DFT results

PtSSe(Se-Pt-S)/SnS2, halfway between AbC AcB and AbC BaC, PtSSe on top and its atoms listed from the bottom (site order bottom to top, uppercase = anion, coherently strained layers) was studied in optB86b-vdW (remark: not checked against measurements; sensitive to the choice of valence shells), where its E_tot − E_tot(AbC AcB stacking) equals 22.39 meV per unit cell and its interlayer distance between facing atomic planes equals 3.127 Å. Within PBEsol, a freestanding (111) thin film (t = 0.68 nm) of Pt (space group Fm-3m, cubic) (3 atomic planes, ordered array of 7.5 F adatoms per nm² on the upper surface, at 300 K, current flow in the [10-1] direction) (remark: not checked against measurements) is found to have a ballistic electrical conductance per unit transverse length of 13.1 G₀/nm, a ballistic conductance per unit cross-sectional area of 1.49 ×10¹⁵ S/m², a ballistic conductance per area normalized to the bulk value of 0.699, a conductivity relative to bulk at the same constant relaxation time of 0.583 and a fraction of the adsorbate-free film's ballistic conductance along the same lattice direction of 0.781. Within PBEsol on HSE06 geometries, a complex of substitutional F on the O site and substitutional S on the O site in baddeleyite-type HfO2 (charge 0, spin 1/2, on the O site with 3 Hf at a mean 2.08 Å and the O site with 3 Hf at a mean 2.08 Å, about C1 symmetry, nucleus: Hf with 6 O at 2.03 to 2.32 Å and 1 S at 2.40 Å, 4.45 Å from the atom with the most spin) (remark: this charge is never the stable one) is found to have a Voronoi atomic spin population ρ of 0.006 electrons. Within PBEsol on HSE06 geometries, a complex of substitutional W on the In site and a Zn antisite on the Ga site in ZnGaInO4 (space group P2/m, monoclinic) (Ga and Zn ordered in rows, charge 0, spin 1, on the In site with 6 O at a mean 2.19 Å, about Cs symmetry, nucleus: In with 6 O at 2.14 to 2.24 Å, 3.34 Å from the atom with the most spin, mean of 2 alike) (remark: sensitive to the k-mesh; the isotropic part lacks core polarization) is found to have an indium-115 isotropic HFC constant of 397 MHz and a b(¹¹⁵In) (A∥ = a + 2b) of 2.71 MHz.